First-principles data

| Compound | Space group | Functional | Result |
|---|---|---|---|
| RuIn2 | P4/mmm | r²SCAN | mean Ru Bader volume 20.2 Å^3; mean In Bader volume 21.5 Å^3 |
| yttrium monoxide | Fddd | r²SCAN | mean Y Bader volume 24.6 Å^3; mean O Bader volume 15.9 Å^3 |
| AuCu3-type UTl₃ | - | r²SCAN | mean U Bader volume 24.4 Å^3; mean Tl Bader volume 27.8 Å^3 |
| YCo4Au3O12 | Im-3 | r²SCAN+U | mean Y Bader volume 11.2 Å^3; mean Co Bader volume 7.2 Å^3; mean Au Bader volume 14.3 Å^3; mean O Bader volume 9.4 Å^3 |
| 2H-CuInO2 | P63/mmc | r²SCAN | mean Cu Bader volume 17.3 Å^3; mean In Bader volume 11.8 Å^3; mean O Bader volume 12.8 Å^3 |
| Hf6NbAl5 | Cmmm | r²SCAN | mean Hf Bader volume 18.0 Å^3; mean Nb Bader volume 21.0 Å^3; mean Al Bader volume 19.5 Å^3 |
| MgMnV4O12 | C2 | r²SCAN+U | mean Mg Bader volume 5.2 Å^3; mean Mn Bader volume 9.9 Å^3; mean V Bader volume 7.5 Å^3; mean O Bader volume 16.4 Å^3 |
| K₄W₂O₆S₂·3H₂O | C2/c | r²SCAN | mean K Bader volume 20.9 Å^3; mean W Bader volume 13.1 Å^3; mean O Bader volume 20.0 Å^3; mean H Bader volume 2.1 Å^3; mean S Bader volume 37.7 Å^3 |
| Mg₂Hf₂Ir₃ | R-3m | r²SCAN | mean Mg Bader volume 6.5 Å^3; mean Hf Bader volume 13.4 Å^3; mean Ir Bader volume 29.3 Å^3 |
| MgAlO(AsO₄) | C2/c | r²SCAN | mean Mg Bader volume 5.1 Å^3; mean Al Bader volume 3.2 Å^3; mean As Bader volume 7.7 Å^3; mean O Bader volume 14.7 Å^3 |
| RbNaUBr₆ | P-31c | r²SCAN+U | mean Rb Bader volume 30.6 Å^3; mean Na Bader volume 9.8 Å^3; mean U Bader volume 20.3 Å^3; mean Br Bader volume 44.6 Å^3 |
| Ni₄AlSi₃ | R3 | r²SCAN | mean Ni Bader volume 12.4 Å^3; mean Al Bader volume 4.7 Å^3; mean Si Bader volume 11.9 Å^3 |
| KCdSbSe₃ | P2₁/m | r²SCAN+rVV10 | mean K Bader volume 21.7 Å^3; mean Cd Bader volume 20.3 Å^3; mean Sb Bader volume 23.4 Å^3; mean Se Bader volume 36.5 Å^3 |
| CsPbScCl₆ | P312 | r²SCAN+rVV10 | mean Cs Bader volume 39.4 Å^3; mean Pb Bader volume 24.5 Å^3; mean Sc Bader volume 9.7 Å^3; mean Cl Bader volume 34.7 Å^3 |
| Sc₅Au₄Ga | P4/mmm | r²SCAN | mean Sc Bader volume 11.2 Å^3; mean Au Bader volume 27.8 Å^3; mean Ga Bader volume 25.1 Å^3 |
| TaNi₂Ru | P4/mmm | r²SCAN | mean Ta Bader volume 12.4 Å^3; mean Ni Bader volume 11.8 Å^3; mean Ru Bader volume 15.6 Å^3 |
| CsYInTe3 | P21/m | r²SCAN+rVV10 | mean Cs Bader volume 39.5 Å^3; mean Y Bader volume 16.3 Å^3; mean In Bader volume 26.6 Å^3; mean Te Bader volume 49.3 Å^3 |
| Sc₄Se₅S | C2/m | r²SCAN | mean Sc Bader volume 10.7 Å^3; mean Se Bader volume 33.7 Å^3; mean S Bader volume 26.9 Å^3 |
| Y2Ag2Te3S | Cm | r²SCAN+rVV10 | mean Ag Bader volume 22.3 Å^3; mean Y Bader volume 15.7 Å^3; mean Te Bader volume 37.6 Å^3; mean S Bader volume 28.8 Å^3 |
| BaPdF₄ | I4/mcm | r²SCAN | mean Ba Bader volume 23.9 Å^3; mean Pd Bader volume 18.6 Å^3; mean F Bader volume 14.9 Å^3 |
| La₂RuRhB₂N₂ | P-4m2 | r²SCAN | mean La Bader volume 19.1 Å^3; mean Ru Bader volume 16.1 Å^3; mean Rh Bader volume 16.2 Å^3; mean B Bader volume 5.8 Å^3; mean N Bader volume 15.1 Å^3 |
| Ce(PO₄)Cl | C2/m | r²SCAN | mean Ce Bader volume 15.6 Å^3; mean P Bader volume 2.8 Å^3; mean O Bader volume 15.0 Å^3; mean Cl Bader volume 27.4 Å^3 |
| Pd₅Pt₂Cu | I4/mmm | r²SCAN | mean Pd Bader volume 14.6 Å^3; mean Pt Bader volume 16.2 Å^3; mean Cu Bader volume 11.1 Å^3 |
| TlCuO | I-4m2 | r²SCAN | mean Tl Bader volume 28.1 Å^3; mean Cu Bader volume 16.1 Å^3; mean O Bader volume 12.8 Å^3 |